| Crystal | Space group | Case | Theory | Remark | Result |
|---|---|---|---|---|---|
| ZnInAsSe | R3m | (11-20) surface, 16.7 Å film | r2SCAN | - | electron affinity 4.15 eV |
| monoclinic La4MoSeS2Te8 | Cm, monoclinic | - | mBEEF | doubtful: it includes the strain energy of another functional's geometry | energy of formation -1.02 eV/atom |
| orthorhombic Rb2Ni3S4 | Fmmm, orthorhombic | (110)-oriented surface, slab thickness = 5.0 Å | HSE06 | - | calculated smallest direct gap 0.867 eV |
| monoclinic Ta2W4Mo | Cm, monoclinic | - | PET-OMat-S (machine-learned potential) | - | lowest optical phonon at the zone centre (negative if imaginary) 87.94 cm⁻¹ |
| Cr12Pd3Rh | Fm-3 | - | MS1 | - | volume 12.1 Å³/atom |
| Ti2TaZn6 | P6/mmm | - | PBEsol | - | density of states within about 0.4 eV of the Fermi level 0.689 states/eV per atom |
| tetragonal PtNi3CuAl3 | P4mm, tetragonal | Ag atom occupying a Pt lattice site, 1 in every 4 substituted | HSE06 | - | substitution energy 1.54 eV |
| orthorhombic Sc3PdO | Cmcm, orthorhombic | neutral Sc vacancy (15-fold site), 30-atom supercell | vdW-DF2 | - | density of states within about 0.4 eV of the Fermi level 0.844 states/eV per atom |